First-principles data

- N-decorated O vacancy near the interface of amorphous ZrO₂ on amorphous Al₂O₃, at a depth of 0.1 Å in amorphous Al₂O₃ from interface 1: HSE06 hybrid DFT (remark: one site in one model; the defect moves or rebonds away from this site; a lower structure may be missing; includes a wider rearrangement of the stack; not checked against measurements) reaction energy for defect passivation using N₂ molecules as source or sink of atoms, Fermi level at the middle of the amorphous ZrO₂ band gap (exothermic negative) 2.91 eV, passivation reaction energy with NH₃ as source and 3/2 H₂ as by-product, EF at mid-gap of amorphous ZrO₂ (negative if exothermic) 4.02 eV
- O vacancy with added N near the SiO₂/Si(001) interface (model 2), 0.8 Å from interface 1 on the Si side: r2SCAN meta-GGA (remark: one site in one model; includes a wider rearrangement of the stack; its depth differs with its charge; not checked against measurements) energy of passivation with N₂ molecules as the source or sink of atoms (EF midway between the Si VBM and CBM, negative if exothermic) -1.00 eV, energy change on passivation by NH₃, giving off 3/2 H₂, with the Fermi level at the centre of the silicon band gap (negative if energy is released) -0.01 eV